{"formula": "α-cristobalite SiO2(101) with 4.9 single silanols per nm²", "case": "band of the C-C stretch of CH bonded to two C and Hf (the lower in wavenumber of 2 such; 2 modes per cell) at the reacting site before the step O-Hf(C5H5)2Cl* + H2O → O-Hf(C5H5)2(OH)* + HCl (earlier: HfCp2Cl2 binds at O-H and loses Cl as HCl), 1.6 nm² cell", "xc": "r2SCAN+rVV10", "mean bond length ⟨r⟩ of the stretching bonds [Å]": 1.415, "Cartesian interatomic force constant along the bond [eV/Å²]": 29.3}